DFT results

Within DFT (PBE), zirconium tantalum chloride (ZrTaCl$_6$) [No. 225] is found to have a lowest optical phonon at the zone centre (negative if imaginary) of -34.44 cm⁻¹.
Within PBEsol+D3(BJ)-ATM, lithium hydroxide [No. 129] (ε_[110] = -1.6%, uniaxial) is found to have a static permittivity of 8.2.
Within DFT (PBEsol), GaNbC2 [P63mc] (+1.5% biaxial strain in the (11-20) plane) is found to have a lattice constant a of 3.482 Å, a lattice constant c of 10.43 Å, a density of 5.741 g/cm³, a mean distance to the nearest neighbour of 2.027 Å, a shortest distance from Ga to its first shell of neighbours of 2.067 Å and a longest distance from Ga to its first shell of neighbours of 2.138 Å.
Within DFT (PBEsol), Fe$_2$CoNi intermetallic [No. 166] is found to have a net moment of 1.77 μB/atom.
Li$_2$CoSn$_2$ intermetallic [No. 141] was studied in DFT (PBE), where its volume equals 18.4 Å³/atom.
Within MACE-MPA-0 (machine-learned potential), strontium zirconium titanium oxide (Sr$_2$ZrTiO$_6$) [No. 38] is found to have a lowest optical phonon at the zone centre (negative if imaginary) of 62.39 cm⁻¹.
tantalum niobium nitride (Ta$_2$NbN$_3$) [No. 189] was studied in rSCAN, where its density of states within about 0.2 eV of the Fermi level equals 0.111 states/eV per atom.
Mg$_4$TeSe$_3$ [No. 160] ((0001) in-plane biaxial strain of -1%) was studied in RPBE, where its calculated smallest direct gap equals 1.598 eV.
spinel CdIn2O4 [Fd-3m] was studied in r2SCAN meta-GGA, where its calculated band gap equals 1.53 eV.
Within DFT (PBEsol), LiBeAs [P63/mmc] is found to have an energy of formation of -0.41 eV/atom.
Within PBE+D3(BJ), AlGa3B4N4P4 [P-6m2] (+3% biaxial strain in the (0001) plane) (remark: doubtful: the gap is so narrow that the bands may be inverted) is found to have a hole mass (harmonic mean over directions) of 1.126 m_e.
manganese gallium boride (Mn$_2$GaB$_2$) [No. 65] was studied in DFT (PBE), where its volume equals 9.3 Å³/atom.